First-principles data

According to r²SCAN, Al4BAs5 (space group No. 160) has an atomic volume of 21.1 A^3/atom.
According to r2SCAN-L, Sr2SSe (space group P4/mmm) has an atomic volume of 29.0 A^3/atom.